Calculations on a sheet of Hf2Zr3S10 with PBE0 yield a VBM depth below vacuum of 7.44 eV.
Calculations on the (0001) facet of dhcp cobalt metal (13.9-Å-thick slab) with DFT (PBEsol) yield a surface energy γ of 2.46 J/m2. As measured, Co (Fm-3m) has a mean surface energy of 2.282 J/m² (high temperature, near melting point).
Calculations on ferroelectric orthorhombic zirconium(IV) oxide with HSE06@PBE yield a computed maximum bandgap in the neighbourhood of the Fermi energy of 5.890 eV and a computed occupied-unoccupied gap of 5.890 eV. Measurements on ZrO2 (phase not stated) find a band gap of 5.8 eV (indirect).
With PBE+D3(BJ), we obtain for HfSnPt<sub>2</sub>S<sub>8</sub> [C2/m] a volume of 20.2 Å³/atom.
With WC, we obtain for W at the Ti position in TiNbC<sub>2</sub> [R-3m] (1 out of 7) a density of electronic states g(E) within roughly 0.4 eV on either side of the Fermi level of 0.334 states/eV per atom.
With MACE-MPA-0 (machine-learned potential), we obtain for Zn4S3Se [Cm] a volume of 21.1 Å³/atom.
Calculations on the (100) facet of In<sub>3</sub>GaTe<sub>2</sub>Se<sub>2</sub> [C2] (8.1-Å-thick slab) with r2SCAN meta-GGA (remark: doubtful: the cells may differ in a second way, such as a distortion that only some of them made, so their differences needn't come from the stated change) yield an electron affinity of 4.46 eV.
With DFT (PBEsol), we obtain for Pb at the Hf position in HfTi<sub>2</sub>N<sub>3</sub> [I4/mmm] (1 out of 5) a density of electronic states g(E) within roughly 0.4 eV on either side of the Fermi level of 0.389 states/eV per atom.
Calculations on Zr<sub>4</sub>O<sub>4</sub>Te<sub>3</sub>S [R3] with MACE-MPA-0 (machine-learned potential) yield a VRH shear modulus G of 32.18 GPa, a Young's modulus (Voigt–Reuss–Hill average) of 88.65 GPa, a frequency of the highest optical mode at Γ in the computed cell of 447.5 cm^-1, a mixing energy relative to ZrOS and ZrOTe in the P213 structure of 23.47 meV atom⁻¹, a VRH Poisson's ratio of 0.377 and a polycrystalline longitudinal elastic wave velocity v<sub>l</sub> of 4.931 km s⁻¹.
With DFT (PBEsol), we obtain for the (0001) facet of AuAg<sub>3</sub> [P6<sub>3</sub>/mmc] (7.0-Å-thick slab) a surface energy γ of 1.02 J/m2.
With SevenNet-0 (machine-learned potential), we obtain for the (001) surface of Co3Pd2 [C2/m] (12.3 Å film) a surface energy γ of 1.67 J/m2.
Calculations on a (10-11)-oriented film of trinickel disulphide (~8 Å thick) with DFT (PBE) yield a density of electronic states g(E) within roughly 0.2 eV on either side of the Fermi level of 0.604 states/eV per atom.
With DFT (PBE), we obtain for the (001) surface of Ta2C [Fd-3m] (6.6 Å film) an E<sub>vac</sub> − E<sub>F</sub> of 4.10 eV.
Calculations on Ga2NAs [P3m1] with DFT (PBE) yield a volume of 17.4 Å³/atom.
Calculations on the (110) surface of RuCuAl2 [P4/mmm] (8.6 Å film) with PET-OMat-S (machine-learned potential) yield a surface energy γ of 1.66 J/m2.
Calculations on the (101) surface of Bi2O2Se [I4/mmm] (11.2 Å film) with HSE06@PBE yield an electron affinity of 3.09 eV.